DFT results

compound & case & theory & remark & quadrupole coupling C_Q of ¹⁷O [MHz] \\
\hline
amorphous InGaZnO4 quenched at 270 K/ps & O atom (bonded to 2 Ga and 2 Zn at 1.87 to 2.16 Å), quenched sample no. 5, free of defects & r2SCAN with semicore states & such values missed their lab check; a learned potential made the glass & -2.52 \\
amorphous In-Ga-Zn oxide (In:Ga:Zn = 1:2:1) & O atom (bonded to 3 Ga at 1.81 to 2.04 Å), defect-free, quenched sample 2 & LAK on r2SCAN geometries & such values missed their lab check; a learned potential made the glass & 5.15 \\